rhombohedral YInGa2O6 (R3); LDA (VWN); m_e*: 0.27 m0